First-principles data

formula & space group & system & theory & remark & volume [Å³/atom] \\
\hline
Fr2Na3Br2Cl3 & Cm & - & DFT-r2SCAN & - & 33 \\
BeZn$_2$Te$_3$ & P3m1 & at 1 GPa & PBEsol+U+D3(BJ)-ATM & - & 25 \\
TaPt & Pmma & - & DFT-r2SCAN & - & 16 \\
TaMn$_4$Os & F-43m & - & DFT-PBEsol & - & 12 \\
HgSbOSe & C2 & - & MACE-MPA-0 (machine-learned potential) & doubtful & 27 \\
rhombohedral cesium tribromogermanate & R3m & - & DFT-HSE06 & - & 38 \\
GaAl$_3$N$_4$ & P3m1 & at 15 GPa & DFT (LDA) & - & 10 \\
SnAu2InSb2 & P-4m2 & - & DFT-PBEsol & - & 25 \\
Hf2InN & P63/mmc & - & AM05 & - & 16 \\
MnPt$_5$ & Cmmm & - & DFT-r2SCAN & - & 15 \\
Ti$_2$NbGe$_2$Si$_4$ & C222 & - & HSEsol & - & 14 \\
Ag$_2$InGaSe$_2$Te$_2$ & C2 & ε$_{biax}$ = +3% in the (001) plane & DFT-PBEsol & - & 29 \\